Calculated properties

Crystal & Space group & Case & Functional & Remark & Calculated largest energy gap near the Fermi level [eV] & Calculated energy gap between occupied and unoccupied states [eV] \\
\hline
Cd2Zn5Te7 & R3m & neutral Cd vacancy (site 1 of 2), 42-atom cell & HSE & doubtful: the run may have ended in a false, metastable or unconverged electronic or spin state & 1.389 & 0.000 \\